Formula, Space group, System, Method, Result
monoclinic Zr6CN4O, C2, -3% biaxial strain in the (001) plane, r²SCAN, maximum first-shell bond length around carbon 2.256 Å; strain perpendicular to the (001) plane 2.387 %
C3H6N2S, P21/c, at 2 GPa, r2SCAN+D3(BJ), maximum first-shell bond length around carbon 1.341 Å; ΔV/V -9.753 %
triclinic C18H14O2Se2, P-1, -1.5% biaxial strain in the (001) plane, HSE06+D3, maximum first-shell bond length around carbon 1.423 Å; strain perpendicular to the (001) plane 1.681 %
chloranil (C6Cl4O2), -, at 1.5 GPa, r2SCAN+D3(BJ), maximum first-shell bond length around carbon 1.481 Å; ΔV/V -8.545 %
triclinic C10H10Br2N2, P-1, at 1 GPa, rVV10, maximum first-shell bond length around carbon 1.475 Å; ΔV/V -6.135 %
CTe2, Pbcn, at 1 GPa, HSE06+D3, maximum first-shell bond length around carbon 1.895 Å; ΔV/V -16.14 %
orthorhombic C2HCl5, Pnma, -, HSE06+D3, maximum first-shell bond length around carbon 1.548 Å
monoclinic C30H18, P21/c, at 4 GPa, HSE06+D3, maximum first-shell bond length around carbon 1.449 Å; ΔV/V -15.88 %
C12H14N4O2, P21/c, at 6 GPa, HSE06+D3, maximum first-shell bond length around carbon 1.442 Å; ΔV/V -18.95 %
alpha-tetrathiafulvalene (C6H4S4), P21/c, at 2 GPa, r2SCAN+D3(BJ), maximum first-shell bond length around carbon 1.349 Å; ΔV/V -10.28 %
triclinic CF5NS2, P-1, +2% biaxial strain in the (100) plane, HSE06+D3, maximum first-shell bond length around carbon 1.216 Å
monoclinic C7H6Cl4N2O2, Cc, at 4 GPa, HSE06+D3, maximum first-shell bond length around carbon 1.554 Å; ΔV/V -16.88 %
triclinic C9H8BrNO, P-1, at 4 GPa, r2SCAN+D3(BJ), maximum first-shell bond length around carbon 1.495 Å; ΔV/V -15.32 %
orthorhombic C8O4Te2, Pnnm, -, HSE06+D3, maximum first-shell bond length around carbon 1.490 Å
triclinic C8H5ClN4, P-1, +1% biaxial strain in the (001) plane, r2SCAN+D3(BJ), maximum first-shell bond length around carbon 1.472 Å; strain perpendicular to the (001) plane -0.566 %
Ti6C3S2, C2/m, +2% biaxial strain in the (100) plane, r²SCAN, maximum first-shell bond length around carbon 2.185 Å; strain perpendicular to the (100) plane -1.367 %